GGA-PBEsol predicts that perovskite-phase BaTiO3 with Ce occupying 1 of the Ti sites in 8 formula units (SG R3m, σij = 0) (remark: not checked against measurements) has a lowest Γ-point optical phonon frequency (40-atom cell, no LO-TO splitting) of 80 cm^-1 and a Gamma-point frequency of the top optical branch (40-atom cell, nonanalytic term omitted) of 793 cm^-1.

GGA-PBEsol predicts that Sr5Ti4O13 in the Ruddlesden-Popper structure with aluminum and niobium dopants on titanium sites (1 Al and 1 Nb in 2 formula units) (stress-free C2 structure, lowest-energy arrangement identified) (remark: not checked against measurements) has a lowest Γ-point optical phonon frequency (44-atom cell, no LO-TO splitting) of 30 cm^-1 and a Gamma-point frequency of the top optical branch (44-atom cell, nonanalytic term omitted) of 829 cm^-1.

GGA-PBEsol predicts that perovskite BaZrO3 with 2 Nb substituting for Zr and 1 Ba vacancy per 8 formula units (lowest-energy configuration found, relaxed to zero stress, space group R-3m) (remark: not checked against measurements) has a lowest Γ-point optical phonon frequency (39-atom cell, no LO-TO splitting) of 56 cm^-1 and a Gamma-point frequency of the top optical branch (39-atom cell, nonanalytic term omitted) of 813 cm^-1.

GGA-PBEsol predicts that perovskite SrZrO3 with 1 Sc for Zr and 1 F for O in 8 formula units (lowest arrangement found, stress-free, space group P1) (remark: not checked against measurements) has a lowest Γ-point optical phonon frequency (40-atom cell, no LO-TO splitting) of 73 cm^-1 and a Gamma-point frequency of the top optical branch (40-atom cell, nonanalytic term omitted) of 773 cm^-1.